First-principles data

With LAK on r²SCAN geometries, we obtain for an In atom (neighbours O at 2.06, 2.11, 2.17, 2.18, 2.36 and 2.39 Å; nearest metal Ga at 3.16 Å; 2.43 Å from the defect) at interstitial H (charge +1; as a hydroxyl; nearest metals In at 2.4 Å, In at 2.4 Å, In at 3.0 Å, Ga at 3.1 Å and Ga at 3.1 Å) in indium gallium oxide (amorphous, 2 In per 1 Ga) (remark: such values missed their lab check, which had only other elements; a learned potential made the glass; the sign means little, as η is near 1) a ¹¹⁵In quadrupole coupling C_Q (eQV_zz/h) of 289 MHz and an electric field gradient asymmetry parameter of 1.

With HSE06 on r²SCAN geometries, we obtain for an In atom (bonded to 6 O; 3.79 Å from the defect) at an O vacancy (charge +2; the missing O was bonded to 3 In; nearest metals In at 2.0 Å, In at 2.5 Å, In at 3.4 Å, In at 3.5 Å and In at 3.7 Å) in amorphous In-Zn oxide (In:Zn = 2:1) (remark: such values missed their lab check, which had only other elements; a learned potential made the glass) a ¹¹⁵In quadrupole coupling C_Q (eQV_zz/h) of -131 MHz.